[B3LYP-D4/C-PCM] reaction of Si(NH2)3–NHSi(CH3)3 (model compound for SiCN) with HF and the H3O⁺ ion that cleaves the Si–N linkage in water, 3 further explicit waters, etchant at 1 mol/L, its parts already together, associative path (remark: this method missed its lab check; probably overstates the barrier, as another protonated group would leave first; ωB97M-V's Si-N barriers are far below those from measured etch rates): Gibbs energy rise at 25 °C (between the two points that set ωB97M-V's barrier) = 56.0 kJ/mol
[B3LYP-D4/C-PCM] aqueous etch step in which water breaks the Si-H bond of SiGe (modeled as the cluster Si(GeH3)2(SiH3)-H), 3 further explicit waters, in pure water, associative path (remark: this method missed its lab check): Gibbs energy rise at 25 °C (between the two points that set ωB97M-V's barrier) = 151.3 kJ/mol
[B3LYP-D4/C-PCM] NH3-mediated Si–O bond scission in the SiO2 model cluster Si(OSiH3)2(OH)-OSiH3 in water, 3 further explicit waters, etchant at 1 mol/L, associative path (remark: this method missed its lab check): Gibbs energy rise at 25 °C (between the two points that set ωB97M-V's barrier) = 126.7 kJ/mol
[B3LYP-D4/C-PCM] Si-H oxidation step for SiGe in aqueous PAA (peracetic acid) modeled with the Si(GeH3)(SiH3)2-H cluster, 3 further explicit waters, etchant at 1 mol/L, one-step oxidation (remark: this method missed its lab check; B3LYP-D4 and ωB97M-V disagree, so the saddle may be misplaced): Gibbs energy rise at 25 °C (between the two points that set ωB97M-V's barrier) = 103.0 kJ/mol